DFT results

Formula, Space group, System, Method, Result
WMoSe4, Pmma, "sheet, 2 layers", MACE-MPA-0+D3(BJ) (machine-learned potential), cleavage energy 0.51 J/m2
ScHfCo2, Fm-3m, -, BLYP, net moment 0.26 μB/atom